Computed values

SrAl2S4 [I422] by GGA-PBEsol → elastic constant C33 127.0 GPa, elastic constant C44 25.10 GPa, Poisson's ratio (Hill average) 0.241, longitudinal speed of sound in a polycrystal 5.099 km/s, transverse speed of sound in a polycrystal 2.980 km/s, elastic Debye temperature 347.2 K
Ti4AuZnC2 [P-6m2] by GGA-PBEsol (remark: doubtful: the average over energy may be far from the value at the Fermi level itself, and can even change the other way) → density of states within about 0.2 eV of the Fermi level 0.711 states/eV per atom
WMo3S8 [P-6m2] by r²SCAN (remark: doubtful) → mean electron mass 0.64 m_e
GaO [Immm], ε_biax = +3% in the (001) plane by GFN1-xTB (tight binding) (remark: doubtful: it relaxed to a cell whose proportions differ from the given one's by over 8%) → energy relative to the unstrained cell 12.62 meV/atom, mean in-plane stress, positive in tension 4.499 GPa